At the ωB97X-D3(BJ) level, an intermediate species in the vapor-phase ligand exchange of GaH(CH3)2 with BH3 producing GaH2(CH3) and BH2CH3 (singlet, with both the old and the new bonds) shows a Ga-C distance (bond that the reaction breaks) of 2.26 Å, a Ga-C Mayer bond order (bond that the reaction breaks) of 0.34, a B-H distance (bond that the reaction breaks) of 1.32 Å, a B-H Mayer bond order (bond that the reaction breaks) of 0.47, a Ga-H distance (bond that the reaction forms) of 1.73 Å and a Ga-H Mayer bond order (bond that the reaction forms) of 0.47.